DFT results

Fe on Zr's site in monoclinic ZrO2 [P21/c] (charge 0, spin 2, about C1 symmetry, nucleus: Zr with 7 O at 2.04 to 2.27 Å, 3.15 Å from the atom with the most spin) was studied in DFT-HSE06 (remark: hardly checked against measurements for such a metal; the ground state is unsure; the isotropic part lacks core polarization), where its axial ⁹¹Zr hyperfine coupling b (A∥ = a + 2b) equals -0.66 MHz.